Crystal & Space group & System & Method & Density of states within about 0.2 eV of the Fermi energy [states/eV per atom] \\
\hline
CrTa3(110) surface & P4/mmm, No. 123 & t_film = 8.9 Å & r2SCAN meta-GGA & 0.900 \\
CrIr & Pmma, No. 51 & - & vdW-DF-cx & 0.838 \\
Ba4Zn2In & R-3m & - & vdW-DF & 0.751 \\
Sc3Rh2In3 & P-62m & (10-10) surface, 6.4 Å film & HSE06 hybrid DFT & 0.643 \\